{"compound": "c-boron nitride", "system": "Ti_{B}, charge 0, spin 1/2, about D2d symmetry, nucleus: B with 4 N at 1.55 to 1.57 Å, 4.44 Å from the atom with the most spin, mean of 8 alike", "method": "HSE06", "remark": "in a test radical the isotropic part was over 25% off the all-electron value", "isotropic ¹¹B hyperfine coupling constant [MHz]": 0.33, "A_dip(¹¹B) (A∥ = A_iso + 2A_dip) [MHz]": 0.28}